DFT results

Compound, Space group, Method, Remark, Bulk over shear modulus, Longitudinal sound speed [km/s], Transverse sound speed [km/s], Mean sound speed [km/s], Debye temperature [K], Minimum lattice thermal conductivity [W/(m K)]
CaPt4Ga6, P-6m2, r²SCAN, "metallic, and in good metals electrons carry most of the heat", 4.29, 4.03, 1.70, 1.92, 222, 0.63
ZrP2S7, Fddd, r2SCAN+rVV10, -, 1.36, 3.85, 2.35, 2.59, 268, 0.57
Ti2CrIr2CuAl2, P-4m2, r²SCAN, "metallic, and in good metals electrons carry most of the heat", 2.10, 5.61, 3.03, 3.38, 418, 1.1
Ga1 Ir4 Y4, "C2/m, no. 12", r²SCAN, "metallic, and in good metals electrons carry most of the heat", 3.39, 4.04, 1.86, 2.10, 226, 0.57